First-principles data

[GFN1-xTB (tight binding)] InAl3PAs3 (space group Pmm2, no. 25), -2.4% uniaxial strain along [001], other dimensions held: E_strain = 3.042 meV/atom, uniaxial stress (tension positive) = -1.719 GPa